{"compound": "LiHS", "space_group": "Pmc21", "system": "P substituting for S (site 1 of 2), 1 in 8", "method": "DFT (PBEsol)", "total magnetization of the cell [Bohr magnetons]": 1, "highest spin magnetic moment among all atomic sites [Bohr magnetons]": 0.283}
{"compound": "MgZnO2(11-20) surface", "space_group": "R3m, rhombohedral", "system": "t_film = 9.8 Å", "method": "r2SCAN meta-GGA", "EA [eV]": 3.5}
{"compound": "beta-KBiS2(11-20) surface", "system": "t_film = 4.2 Å", "method": "r2SCAN meta-GGA", "ionisation energy [eV]": 4.6}
{"compound": "Td-WTe2", "system": "free-standing 2D crystal, number of layers: 1", "method": "rVV10", "density of states within about 0.2 eV of the Fermi energy [states/eV per atom]": 0.176}